Crystal	Symmetry	System	Theory	Calculated widest gap near the Fermi level [eV]	Calculated gap between filled and empty levels [eV]	experiment
geikielite (MgTiO3)	R-3	Ru substituting for Mg, 1 in 8	PBEsol	2.036	0.925	undoped MgTiO3 (geikielite, R-3): band gap = 3.7 eV